First-principles data

| Crystal | Space group | System | Theory | Remark | Result |
|---|---|---|---|---|---|
| BaSrMg2Bi4 | I4mm | Pb substituting for Bi (site 2 of 3), 1 in 20 | vdW-DF | doubtful: it includes the strain energy of another functional's geometry | substitution energy 1.02 eV |
| CsBeF3 (001) | P2_12_12_1, orthorhombic | 12.9 Å film | DFT-HSE06 | - | electron affinity 0.47 eV |
| α-RbN3 | I4/mcm, tetragonal | Cs incorporated on the Rb sublattice, 1 in 8 | DFT-HSE06 | - | lattice constant a 6.409 Å; lattice constant c 7.688 Å; mean distance from the doped site to its 8 nearest neighbours 3.247 Å; change in volume per atom 2.106 % |
| Be2H3BO5 | P1, triclinic | two-dimensional crystal, 1 layer | MACE-MPA-0+D3(BJ) (machine-learned potential) | - | cleavage energy 2.10 J/m² |